DFT results

- Ga$_7$N$_2$P$_3$As$_2$ (P1), carbon atom occupying a nitrogen lattice site (CN) (site 2 of 2), 1 in every 4 substituted: DFT-HSE06 (remark: doubtful) substitution energy E$_{sub}$ 1.90 eV
- Zr3NbC2N2 (R-3m), neutral Zr vacancy (next to 3 C and 3 N), 32-atom cell: vdW-DF2 density of electronic states g(E) within roughly 0.4 eV on either side of the Fermi level 0.287 states/eV per atom
- Zr4VIrGa2 (I4/mmm): SevenNet-0 (machine-learned potential) B$_0$ 127 GPa
- Te$_2$Se (P6$_3$mc): HSE06+D3(BJ) theoretical E$_g$^dir 0.861 eV, m$_h$* (harmonic average over directions) 0.274 m_0
- CdI$_2$, mercury atom occupying a cadmium lattice site (HgCd) in a sheet, 1 in every 12 substituted: DFT-HSE06 ionization potential (IP) 6.99 eV
- YAgS$_2$ (P2/m), copper atom occupying a silver lattice site (CuAg), 1 in every 8 substituted: HISS theoretical largest spacing between adjacent energy levels near the Fermi level 3.158 eV, theoretical HOMO-LUMO gap 3.158 eV
- RuCo2CuAl4 (R-3m), neutral Co vacancy, 32-atom cell, from the pure elements: DFT-r2SCAN formation enthalpy 0.64 eV
- WAlGe (I4mm): TM density of electronic states g(E) within roughly 0.4 eV on either side of the Fermi level 0.444 states/eV per atom
- MoO$_2$Cl$_2$ (Cc), 2D sheet, 2-layer: DFT (LDA) electron effective mass m* 0.95 m_0
- Pt$_5$Se$_8$Te$_2$ (P$\bar{3}$m1), sulfur atom occupying a selenium lattice site (SSe) (site 3 of 4), 1 in every 24 substituted: rVV10 density of electronic states g(E) within roughly 0.4 eV on either side of the Fermi level 0.336 states/eV per atom
- geikielite (MgTiO3) (R-3), Ru substituting for Mg, 1 in 8: DFT-HSE06 substitution energy E$_{sub}$ 4.97 eV
- NbCrN (P4/nmm): PBEsol+DMFT maximum long-time d-shell magnetic moment in the paramagnetic phase 0.128 μ_B, max. instantaneous d moment 1.915 μ_B
- Ru$_3$CoAl$_4$, (100)-oriented slab, ~8 Å thick ({110} of the parent cubic lattice), outermost Al replaced by Cu: DFT-HSE06 (remark: doubtful) work function φ 4.48 eV
- Cd$_3$ZnSTe$_3$(11$\bar{2}$0) surface (R3m), 8.8 Å slab: DFT-r2SCAN surface energy 0.25 J m-2
- Cs$_2$AuP (Cmcm): DFT-PBEsol modulus of rigidity (Hill average) 6.56 GPa, polycrystalline Young's modulus (Hill) 17.69 GPa, ν$_{VRH}$ 0.349, polycrystalline longitudinal sound velocity 2.139 km/s, polycrystalline shear wave velocity 1.029 km/s, Debye temperature derived from elastic moduli 107.2 K
- Fe5Al6 (Immm): DFT-PBEsol a 3.977 Å, b lattice parameter 5.870 Å, unit cell dimension c 11.81 Å, mass density 5.315 g cm⁻³, average nearest-neighbour interatomic distance 2.426 Å, shortest interatomic distance 2.415 Å
- Ta$_3$Nb$_3$Pt$_2$(10$\bar{1}$0) surface (R32), 10.5 Å slab: DFT-r2SCAN density of electronic states g(E) within roughly 0.2 eV on either side of the Fermi level 0.952 states/eV per atom
- HfNbTe$_4$ (P$\bar{3}$m1), neutral hafnium-on-niobium antisite (HfNb), vs. pure elements, 24 atoms/cell: HSE06+D3(BJ) (remark: doubtful: it includes the strain energy of another functional's geometry) formation enthalpy -1.59 eV
- Al$_8$PAs$_3$Sb$_4$ (R3m), tellurium atom occupying an antimony lattice site (TeSb) (site 3 of 4), x_Te = 8.33%: DFT-r2SCAN theoretical largest spacing between adjacent energy levels near the Fermi level 0.821 eV, theoretical HOMO-LUMO gap 0.000 eV
- NaSO$_2$Br (P2$_1$/m): DFT-PBEsol (remark: doubtful) electron effective mass m* 0.70 m_0
- Ti$_3$TaW$_4$(010) surface (Cmm2), 9.0 Å slab: DFT-r2SCAN work function φ 4.77 eV
- BaInTeO$_6$(11$\bar{2}$0) surface (P312), 10.9 Å slab: MS0 density of electronic states g(E) within roughly 0.2 eV on either side of the Fermi level 1.114 states/eV per atom
- NaGeP(10$\bar{1}$0) surface (P6$_3$mc), 12.5 Å slab: HISS theoretical bandgap 0.56 eV
- NbWMo$_2$ (F$\bar{4}$3m), titanium atom occupying a tungsten lattice site (TiW), 1 in every 8 substituted: DFT-PBEsol density of electronic states g(E) within roughly 0.4 eV on either side of the Fermi level 0.540 states/eV per atom
- PtAg$_2$Cu$_3$ (Pmmm), lithium atom occupying a silver lattice site (LiAg), 1 in every 12 substituted: DFT-PBEsol density of electronic states g(E) within roughly 0.4 eV on either side of the Fermi level 0.354 states/eV per atom
- Nb$_6$WPd(100) surface (I4/mmm), 9.2 Å slab: DFT-PBEsol work function φ 4.43 eV
- Pd$_2$InGa (P6$_3$/mmc), tin atom occupying an indium lattice site (SnIn), 1 in every 8 substituted: DFT-HSE06 density of electronic states g(E) within roughly 0.4 eV on either side of the Fermi level 0.235 states/eV per atom
- Cd2STe (R3m), neutral Cd-on-Te antisite (site 2 of 4), 48-atom cell: r2SCAN+D3(BJ) (remark: doubtful: the moment doesn't fit the electron count, so bands are partly filled on this k-mesh) total magnetization of the cell 1.556 μ_B, maximum local spin moment 0.170 μ_B
- NbGa(001) surface (I4$_1$/amd), 9.8 Å slab: DFT-HSE06 theoretical bandgap 0.00 eV
- anatase TiO$_2$ (I4$_1$/amd), zinc atom occupying a titanium lattice site (ZnTi), 1 in every 10 substituted: DFT-r2SCAN substitution energy E$_{sub}$ 9.81 eV
- rhombohedral As$_2$Te$_3$, cadmium atom occupying an arsenic lattice site (CdAs), 1 in every 14 substituted: r2SCAN+D3(BJ) substitution energy E$_{sub}$ -0.69 eV
- YScInN$_3$ (Imm2), sulfur atom occupying a nitrogen lattice site (SN) (site 2 of 3), 1 in every 15 substituted: DFT-PBEsol a 3.341 Å, b lattice parameter 4.728 Å, unit cell dimension c 9.964 Å, average distance from the impurity site to the 6 nearest atoms 2.550 Å, change in cell volume per atom 3.121 %